Computed values

| crystal | symmetry | system | theory | result | measured |
|---|---|---|---|---|---|
| RaAs2O6 | P-31m | - | r²SCAN | shear modulus (Hill average) 57.49 GPa; Young's modulus (Hill average) 148.4 GPa; elastic constant C11 254.8 GPa; elastic constant C12 95.90 GPa; elastic constant C13 56.19 GPa | - |
| C18H10F3NO6S4 | P-1 | - | TM | calculated band gap 1.08 eV | - |
| CoNiCu4Al4 | Cm | +1% uniaxial strain along [001] | MS1 | calculated band gap 0.00 eV | - |
| C6H16ClN | P31c | at 1 GPa | TM | calculated smallest direct gap 6.185 eV | - |
| TiSi3NbC5 | P3m1 | +1% uniaxial strain along [0001] | SCAN | density of states within about 0.2 eV of the Fermi level 0.286 states/eV per atom | - |
| CoFe5MnGe | P2/m | - | r²SCAN | lattice constant a 7.044 Å; lattice constant b 4.047 Å; lattice constant c 7.089 Å; density 8.127 g/cm³; mean distance to the nearest neighbour 2.451 Å; β of the conventional cell 109.7 ° | - |
| SnMn16Ge | C2/m | +2.4% uniaxial strain along [010] | r²SCAN | longest distance from Ge to its first shell of neighbours 2.643 Å; mean transverse strain -0.787 % | - |
| bcc Ar | Im-3m | - | r2SCAN+D3(BJ) | mean electron effective mass 0.57 m_e | Ar (solid, Fm-3m): electron mass = 0.5 m_e (from Wannier series of Xe impurity, impurity exciton spectra) |